At the harmonic transition-state theory on optB88-vdW//rev-vdW-DF2 level, the reaction MoF6* + H* → MoF5* + HF* on Mo(110) precovered with 5.3 H per nm² (1.12 nm² cell) (remark: the same calculation in rev-vdW-DF2 missed its lab check on clean surfaces' barriers; only an estimate, as no saddle converged; may be too fast, as any rise to the separated fragments isn't counted; further bonds break past the saddle) shows a log10(kf/s⁻¹) at 200 °C, per site at unit coverages of 2.9, a log10(kf/s⁻¹) at 300 °C, per site at unit coverages of 4.7 and a log10(kf/s⁻¹) at 400 °C, per site at unit coverages of 6.0.